Mg4MnPt15 (space group P4/mmm, No. 123) by DFT-r2SCAN -> Fermi-level density of states 0.84 per eV per atom